With HSE06, we obtain for BaLa2ZnTe5 in I4/mcm a formation energy of -1.6 eV/atom.

With PBEsol, we obtain for U$_{3}$Hf$_{5}$C$_{8}$ in C2/m a magnetic moment per atom of 0.0 μB per atom.